Simulation summary

We ran PBEsol on Y2AlInN4 in #65 and found that its conduction-band effective mass is 0.09 m_0.

When β-NaFeO2-type zinc germanium nitride (+0.75% strain applied along the [100] axis) is calculated with mBJ, the calculated lowest direct band-gap energy E_dir is 2.958 eV. As measured, unstrained ZnGeN2 (orthorhombic, Pna21) has a band gap of 3.3 eV.